At the r²SCAN level, an O atom (bonded to 1 Ga and 2 Zn; 3.47 Å from the defect) at interstitial H (charge -1; as H on metal; nearest metals Zn at 1.6 Å, Zn at 1.7 Å, Ga at 2.5 Å, Zn at 2.9 Å and Zn at 2.9 Å) in a-Ga-Zn-O (cation ratio Ga:Zn = 1:2) (remark: such values missed their lab check; a learned potential made the glass; usually not the lowest form at this charge; includes a lasting rearrangement of the glass) shows a ¹⁷O quadrupole coupling constant (C_Q) of 4.77 MHz and a η (EFG) of 0.40. According to HSE06 on r2SCAN geometries, an O atom (bonded to 1 In and 2 Ga; 2.69 Å from the defect) at an O vacancy holding one H (charge +1; as H on metal; the missing O was bonded to 2 In and 2 Ga; nearest metals Ga at 1.8 Å, Ga at 2.1 Å, In at 2.5 Å, In at 2.6 Å and In at 3.6 Å) in amorphous indium gallium zinc oxide with an atomic ratio of In:Ga:Zn = 3:2:1 (remark: such values missed their lab check; a learned potential made the glass) has a ¹⁷O quadrupole coupling constant (C_Q) of 4.44 MHz. According to r²SCAN, an O atom (bonded to 1 In and 2 Ga; 1.56 Å from the defect) at interstitial H (charge -1; as a hydroxyl; nearest metals Ga at 2.4 Å, Ga at 2.5 Å, Ga at 2.6 Å, Ga at 2.6 Å and In at 2.8 Å) in a-In-Ga-O (cation ratio In:Ga = 1:2) (remark: such values missed their lab check; a learned potential made the glass; metals trap two of the electrons, and in HSE06 such forms are almost never as stable as charge +1; includes a lasting rearrangement of the glass) has a ¹⁷O quadrupole coupling constant (C_Q) of 4.35 MHz and a η (EFG) of 0.47. According to LAK on r2SCAN geometries, an O atom (bonded to 3 In at 2.08 to 2.14 Å) in amorphous In-Zn oxide (In:Zn = 5:1) (defect-free, quenched sample 6) (remark: such values missed their lab check; a learned potential made the glass) has a ¹⁷O quadrupole coupling constant (C_Q) of 5.15 MHz. At the LAK on r2SCAN geometries level, an O atom (bonded to 3 In and 1 Ga at 1.88 to 2.32 Å) in amorphous In-Ga-Zn oxide (In:Ga:Zn = 4:1:1) (defect-free, quenched sample 7) (remark: such values missed their lab check; a learned potential made the glass) shows a ¹⁷O quadrupole coupling constant (C_Q) of -3.08 MHz. According to r²SCAN, an O atom (bonded to 1 In and 2 Ga; to 2 In and 2 Ga without the defect; 2.92 Å from the defect) at an O vacancy (charge +2; the missing O was bonded to 2 Ga and 1 Zn; nearest metals Ga at 1.8 Å, Zn at 1.9 Å, Ga at 2.7 Å, Ga at 2.7 Å and Ga at 3.4 Å) in amorphous indium gallium zinc oxide with an atomic ratio of In:Ga:Zn = 2:1:1 (remark: such values missed their lab check; a learned potential made the glass) has a ¹⁷O quadrupole coupling constant (C_Q) of -3.13 MHz and a η (EFG) of 0.87. According to r²SCAN, an O atom (bonded to 3 Ga; 2.86 Å from the defect) at interstitial H (charge -1; as H on metal; nearest metals Ga at 1.5 Å, Ga at 2.5 Å, Ga at 2.8 Å, Ga at 3.0 Å and Ga at 3.2 Å) in amorphous-phase Ga2O3 (remark: such values missed their lab check; a learned potential made the glass; usually not the lowest form at this charge; includes a lasting rearrangement of the glass) has a ¹⁷O quadrupole coupling constant (C_Q) of 6.67 MHz and a η (EFG) of 0.38. According to r²SCAN, an O atom (bonded to 1 Ga and 3 Zn; 2.67 Å from the defect) at an O vacancy (charge +2; the missing O was bonded to 4 Zn; nearest metals Zn at 1.9 Å, Zn at 2.2 Å, Zn at 2.4 Å, Zn at 2.7 Å and Zn at 2.9 Å) in amorphous indium gallium zinc oxide with an atomic ratio of In:Ga:Zn = 1:1:2 (remark: such values missed their lab check; a learned potential made the glass) has a ¹⁷O quadrupole coupling constant (C_Q) of -2.85 MHz and a η (EFG) of 0.80. According to LAK on r2SCAN geometries, an O atom (bonded to 2 In and 2 Ga; 3.01 Å from the defect) at an O vacancy holding two H (charge +2; as one H on metal and a hydroxyl; the missing O was bonded to 2 In and 1 Ga; nearest metals Ga at 1.7 Å, In at 2.3 Å, In at 2.9 Å, In at 3.3 Å and Zn at 3.4 Å) in amorphous indium gallium zinc oxide with an atomic ratio of In:Ga:Zn = 3:1:1 (remark: such values missed their lab check; a learned potential made the glass; includes a lasting rearrangement of the glass) has a ¹⁷O quadrupole coupling constant (C_Q) of 4.36 MHz. According to r2SCAN with semicore states, an O atom (bonded to 2 In, 1 Ga and 1 Zn at 2.01 to 2.15 Å) in amorphous In-Ga-Zn oxide (In:Ga:Zn = 5:1:3) (defect-free, quenched sample 6) (remark: such values missed their lab check; a learned potential made the glass) has a ¹⁷O quadrupole coupling constant (C_Q) of 2.09 MHz. According to r²SCAN, an O atom (bonded to 2 Ga and 2 Zn; 3.97 Å from the defect) at interstitial H (charge +1; as a hydroxyl; nearest metals Ga at 2.4 Å, Zn at 2.5 Å, Ga at 2.6 Å, Zn at 3.1 Å and Zn at 3.1 Å) in amorphous Ga-Zn oxide (Ga:Zn = 1:1) (remark: such values missed their lab check; a learned potential made the glass; includes a lasting rearrangement of the glass) has a ¹⁷O quadrupole coupling constant (C_Q) of 2.37 MHz and a η (EFG) of 0.33. According to LAK on r2SCAN geometries, an O atom (bonded to 2 In and 1 Ga; to 2 In and 2 Ga without the defect; 2.03 Å from the defect) at an O vacancy (charge 0; the missing O was bonded to 3 In and 1 Ga; nearest metals In at 2.0 Å, In at 2.1 Å, In at 2.1 Å, Ga at 2.3 Å and Ga at 4.0 Å) in a-In-Ga-O (cation ratio In:Ga = 2:1) (remark: such values missed their lab check; a learned potential made the glass; it may ionize in a larger cell) has a ¹⁷O quadrupole coupling constant (C_Q) of 4.91 MHz. According to r²SCAN, an O atom (bonded to 1 In and 3 Zn; 2.81 Å from the defect) at an O vacancy with one H 4.1 Å away (charge -1; as H on metal; the missing O was bonded to 2 In and 2 Zn; the metals nearest to the vacant site are Zn at 1.6 Å, In at 1.8 Å, In at 2.5 Å, In at 3.1 Å and Zn at 3.3 Å) in a-In-Zn-O (cation ratio In:Zn = 1:1) (remark: such values missed their lab check; a learned potential made the glass; metals trap two of the electrons, and in HSE06 such forms are almost never as stable as charge +1) has a ¹⁷O quadrupole coupling constant (C_Q) of 2.03 MHz and a η (EFG) of 0.58. According to HSE06 on r2SCAN geometries, an O atom (bonded to 1 In, 1 Ga and 2 Zn; 2.95 Å from the defect) at an O vacancy (charge 0; the missing O was bonded to 2 In and 1 Zn; nearest metals Zn at 1.3 Å, In at 2.1 Å, In at 2.2 Å, Ga at 2.9 Å and Ga at 3.0 Å) in amorphous indium gallium zinc oxide with an atomic ratio of In:Ga:Zn = 2:1:3 (remark: such values missed their lab check; a learned potential made the glass) has a ¹⁷O quadrupole coupling constant (C_Q) of 2.05 MHz. According to HSE06 on r2SCAN geometries, an O atom (bonded to 3 In and 1 Zn; 3.70 Å from the defect) at an O vacancy (charge 0; the missing O was bonded to 4 In; nearest metals In at 1.4 Å, In at 2.0 Å, In at 2.4 Å, In at 2.8 Å and Zn at 3.7 Å) in a-In-Zn-O (cation ratio In:Zn = 2:1) (remark: such values missed their lab check; a learned potential made the glass) has a ¹⁷O quadrupole coupling constant (C_Q) of 1.27 MHz. According to HSE06 on r2SCAN geometries, an O atom (of a hydroxyl; neighbours Ga at 1.88 Å (which has 5 O), Zn at 2.01 Å (3 O); H at 0.969 Å; 0.97 Å from the defect) at interstitial H (charge -1; as a hydroxyl; nearest metals Ga at 2.4 Å, Zn at 2.5 Å, Zn at 3.1 Å, Ga at 3.1 Å and Zn at 3.2 Å) in amorphous Ga-Zn oxide (Ga:Zn = 2:1) (remark: such values missed their lab check; a learned potential made the glass; it may ionize in a larger cell; metals trap two of the electrons) has a ¹⁷O quadrupole coupling constant (C_Q) of -7.05 MHz and a η (EFG) of 0.80.